Al2TiBr8 (Pnnm) / r2SCAN+U+rVV10 (remark: without LO-TO splitting) / highest phonon wavenumber at q = 0 (without LO–TO splitting) 460 1/cm